DFT results

Sb₂SeS₂ in Pnma was studied in r2SCAN with spin–orbit coupling (remark: The undoped crystal's own electrons and holes change the coefficient by 10 μV/K or more up to 10¹⁸ per cm³ at 600 K and up to 10¹⁹ at 900 K, and the second set's often at heavier doping and lower temperature too. Those values, of which some even have their sign reversed, hang on the gap, and on giving electrons and holes the same relaxation time. r2SCAN usually makes a gap too narrow. HSE06 gives these bands a gap of 0.73 eV), where its number density of carriers of each sign without doping at 300 K equals 4.6e+14 cm^-3, its number density of carriers of each sign without doping at 600 K equals 3e+17 cm^-3 and its number density of carriers of each sign without doping at 900 K equals 3.8e+18 cm^-3. K₃BAs₂ in C2/c was studied in r2SCAN with spin–orbit coupling, where its number density of carriers of each sign without doping at 900 K equals 2.7e+15 cm^-3. Within r2SCAN with spin–orbit coupling, NaAuSe₂ in P2₁/c (remark: The undoped crystal's own electrons and holes change the coefficient by 10 μV/K or more up to 10¹⁹ per cm³ at 900 K, and the second set's often at heavier doping and lower temperature too. Those values hang on the gap, and on giving electrons and holes the same relaxation time. r2SCAN usually makes a gap too narrow. HSE06 gives these bands a gap of 1.56 eV) is found to have a number density of carriers of each sign without doping at 600 K of 1e+16 cm^-3 and a number density of carriers of each sign without doping at 900 K of 7.7e+17 cm^-3. SrCaZnBi₂ in Cmc2₁ was studied in HSE06 with spin–orbit coupling, where its number density of carriers of each sign without doping at 300 K equals 2.1e+19 cm^-3, its number density of carriers of each sign without doping at 600 K equals 3.2e+19 cm^-3 and its number density of carriers of each sign without doping at 900 K equals 4.7e+19 cm^-3. Within HSE06 with spin–orbit coupling, Pt₃Ge in I4/mcm is found to have a number density of carriers of each sign without doping at 300 K of 1.7e+20 cm^-3, a number density of carriers of each sign without doping at 600 K of 2.6e+20 cm^-3 and a number density of carriers of each sign without doping at 900 K of 4.1e+20 cm^-3. ZnInGaTe₂Se₂ in C2 was studied in r2SCAN with spin–orbit coupling, where its number density of carriers of each sign without doping at 600 K equals 1.5e+14 cm^-3 and its number density of carriers of each sign without doping at 900 K equals 1.8e+16 cm^-3. Within HSE06 with spin–orbit coupling, K4ZnAs2 in R-3m is found to have a number density of carriers of each sign without doping at 900 K of 2.5e+16 cm^-3. Li₂CuAs in P6₃/mmc was studied in HSE06 with spin–orbit coupling, where its number density of carriers of each sign without doping at 300 K equals 2.1e+20 cm^-3, its number density of carriers of each sign without doping at 600 K equals 2.3e+20 cm^-3 and its number density of carriers of each sign without doping at 900 K equals 2.6e+20 cm^-3. Within r2SCAN with spin–orbit coupling, BaMgAs₂ in Fmm2 (remark: The undoped crystal's own electrons and holes change the coefficient by 10 μV/K or more up to 10²⁰ per cm³ at 300 K, up to 10²¹ at 600 K and up to 10²¹ at 900 K, and the second set's often at heavier doping and lower temperature too. Those values, of which some even have their sign reversed, hang on the gap, and on giving electrons and holes the same relaxation time. r2SCAN usually makes a gap too narrow. HSE06 gives these bands a gap of 0.12 eV) is found to have a number density of carriers of each sign without doping at 300 K of 1.5e+19 cm^-3, a number density of carriers of each sign without doping at 600 K of 5e+19 cm^-3 and a number density of carriers of each sign without doping at 900 K of 1.1e+20 cm^-3. Within HSE06 with spin–orbit coupling, MgCdTeSe in R3m is found to have a number density of carriers of each sign without doping at 900 K of 1.4e+15 cm^-3. monoclinic RuP₄ was studied in HSE06 with spin–orbit coupling, where its number density of carriers of each sign without doping at 900 K equals 3.3e+16 cm^-3. CuGaTeSe in R3m was studied in r2SCAN with spin–orbit coupling (remark: The undoped crystal's own electrons and holes change the coefficient by 10 μV/K or more up to 10²⁰ per cm³ at 300 K, up to 10²¹ at 600 K and up to 10²¹ at 900 K, and the second set's often at heavier doping and lower temperature too. Those values, of which some even have their sign reversed, hang on the overlap, and on giving electrons and holes the same relaxation time. r2SCAN can close a real gap. HSE06 gives these bands no gap), where its number density of carriers of each sign without doping at 300 K equals 2.7e+20 cm^-3, its number density of carriers of each sign without doping at 600 K equals 3.9e+20 cm^-3 and its number density of carriers of each sign without doping at 900 K equals 5.3e+20 cm^-3. MgSiAsP in I2₁2₁2₁ was studied in r2SCAN with spin–orbit coupling, where its number density of carriers of each sign without doping at 900 K equals 3.9e+15 cm^-3. In₆S₇ in P2₁/m was studied in r2SCAN with spin–orbit coupling (remark: The undoped crystal's own electrons and holes change the coefficient by 10 μV/K or more up to 10¹⁸ per cm³ at 600 K and up to 10¹⁹ at 900 K, and the second set's often at heavier doping and lower temperature too. Those values, of which some even have their sign reversed, hang on the gap, and on giving electrons and holes the same relaxation time. r2SCAN usually makes a gap too narrow. HSE06 gives these bands a gap of 0.81 eV), where its number density of carriers of each sign without doping at 300 K equals 1.2e+15 cm^-3, its number density of carriers of each sign without doping at 600 K equals 3.5e+17 cm^-3 and its number density of carriers of each sign without doping at 900 K equals 3.5e+18 cm^-3. InMo₃Se₃ in P6₃/m was studied in r2SCAN with spin–orbit coupling (remark: The undoped crystal's own electrons and holes change the coefficient by 10 μV/K or more up to 10²⁰ per cm³ at 300 K, up to 10²⁰ at 600 K and up to 10²⁰ at 900 K, and the second set's often at heavier doping and lower temperature too. Those values, of which some even have their sign reversed, hang on the overlap, and on giving electrons and holes the same relaxation time. r2SCAN can close a real gap. HSE06 gives these bands no gap), where its number density of carriers of each sign without doping at 300 K equals 4.9e+19 cm^-3, its number density of carriers of each sign without doping at 600 K equals 7.2e+19 cm^-3 and its number density of carriers of each sign without doping at 900 K equals 1.1e+20 cm^-3. TiCoAs in Pnma was studied in HSE06 with spin–orbit coupling, where its number density of carriers of each sign without doping at 300 K equals 2.3e+20 cm^-3, its number density of carriers of each sign without doping at 600 K equals 3.7e+20 cm^-3 and its number density of carriers of each sign without doping at 900 K equals 5.8e+20 cm^-3. Within r2SCAN with spin–orbit coupling, CdSnSbP in I2₁2₁2₁ (remark: The undoped crystal's own electrons and holes change the coefficient by 10 μV/K or more up to 10¹⁸ per cm³ at 300 K, up to 10¹⁹ at 600 K and up to 10²⁰ at 900 K, and the second set's often at heavier doping and lower temperature too. Those values, of which some even have their sign reversed, hang on the gap, and on giving electrons and holes the same relaxation time. r2SCAN usually makes a gap too narrow. HSE06 gives these bands a gap of 0.28 eV) is found to have a number density of carriers of each sign without doping at 300 K of 3.2e+17 cm^-3, a number density of carriers of each sign without doping at 600 K of 1.9e+18 cm^-3 and a number density of carriers of each sign without doping at 900 K of 6.3e+18 cm^-3. MgHg2Se2S in Cmc21 was studied in HSE06 with spin–orbit coupling, where its number density of carriers of each sign without doping at 900 K equals 1.5e+16 cm^-3. rock-salt YN was studied in HSE06 with spin–orbit coupling, where its number density of carriers of each sign without doping at 600 K equals 1.7e+15 cm^-3 and its number density of carriers of each sign without doping at 900 K equals 1.1e+17 cm^-3. Mg₂Pt₃O₈ in C2/m was studied in r2SCAN with spin–orbit coupling, where its number density of carriers of each sign without doping at 900 K equals 1.2e+16 cm^-3. stannite Cu₂CdSiTe₄ in I-42m was studied in HSE06 with spin–orbit coupling, where its number density of carriers of each sign without doping at 600 K equals 7.1e+14 cm^-3 and its number density of carriers of each sign without doping at 900 K equals 5e+16 cm^-3. Hg₄TeSeS₂ in I-42m was studied in r2SCAN with spin–orbit coupling (remark: The undoped crystal's own electrons and holes change the coefficient by 10 μV/K or more up to 10¹⁹ per cm³ at 300 K, up to 10²⁰ at 600 K and up to 10²⁰ at 900 K, and the second set's often at heavier doping and lower temperature too. Those values, of which some even have their sign reversed, hang on the gap, and on giving electrons and holes the same relaxation time. r2SCAN usually makes a gap too narrow), where its number density of carriers of each sign without doping at 300 K equals 2.8e+18 cm^-3, its number density of carriers of each sign without doping at 600 K equals 9.4e+18 cm^-3 and its number density of carriers of each sign without doping at 900 K equals 2e+19 cm^-3. Within HSE06 with spin–orbit coupling, InI in Cmcm is found to have a number density of carriers of each sign without doping at 900 K of 6.7e+15 cm^-3. GeB₃ in Imma was studied in r2SCAN with spin–orbit coupling, where its number density of carriers of each sign without doping at 900 K equals 2.8e+15 cm^-3. Ag2MgSnTe4 in I-4 was studied in HSE06 with spin–orbit coupling, where its number density of carriers of each sign without doping at 600 K equals 3.2e+15 cm^-3 and its number density of carriers of each sign without doping at 900 K equals 1.6e+17 cm^-3. Within HSE06 with spin–orbit coupling, In₂Te₂S in I4₁md is found to have a number density of carriers of each sign without doping at 900 K of 1.1e+15 cm^-3. Ca₃Ga₂P₄ in C2/c was studied in r2SCAN with spin–orbit coupling, where its number density of carriers of each sign without doping at 900 K equals 3.3e+16 cm^-3. BeAs2 in C2/c was studied in r2SCAN with spin–orbit coupling (remark: The undoped crystal's own electrons and holes change the coefficient by 10 μV/K or more up to 10¹⁸ per cm³ at 600 K and up to 10¹⁹ at 900 K, and the second set's often at heavier doping and lower temperature too. Those values hang on the gap, and on giving electrons and holes the same relaxation time. r2SCAN usually makes a gap too narrow. HSE06 gives these bands a gap of 0.92 eV), where its number density of carriers of each sign without doping at 300 K equals 2.7e+14 cm^-3, its number density of carriers of each sign without doping at 600 K equals 2.1e+17 cm^-3 and its number density of carriers of each sign without doping at 900 K equals 2.8e+18 cm^-3. Within r2SCAN with spin–orbit coupling, Ag₄HfTe₄ in I-42m is found to have a number density of carriers of each sign without doping at 900 K of 5.3e+15 cm^-3. ordered Cd₀.₇₅Zn₀.₂₅Te in P-43m was studied in r2SCAN with spin–orbit coupling, where its number density of carriers of each sign without doping at 600 K equals 3.8e+14 cm^-3 and its number density of carriers of each sign without doping at 900 K equals 2.4e+16 cm^-3. covellite CuS was studied in HSE06 with spin–orbit coupling, where its number density of carriers of each sign without doping at 300 K equals 6.9e+21 cm^-3, its number density of carriers of each sign without doping at 600 K equals 6.9e+21 cm^-3 and its number density of carriers of each sign without doping at 900 K equals 6.9e+21 cm^-3. Si₂Se in Cmcm was studied in r2SCAN with spin–orbit coupling (remark: The undoped crystal's own electrons and holes change the coefficient by 10 μV/K or more up to 10¹⁹ per cm³ at 300 K, up to 10²⁰ at 600 K and up to 10²⁰ at 900 K, and the second set's often at heavier doping and lower temperature too. Those values, of which some even have their sign reversed, hang on the gap, and on giving electrons and holes the same relaxation time. r2SCAN usually makes a gap too narrow. HSE06 gives these bands a gap of 0.50 eV), where its number density of carriers of each sign without doping at 300 K equals 3.3e+18 cm^-3, its number density of carriers of each sign without doping at 600 K equals 1.6e+19 cm^-3 and its number density of carriers of each sign without doping at 900 K equals 3.5e+19 cm^-3.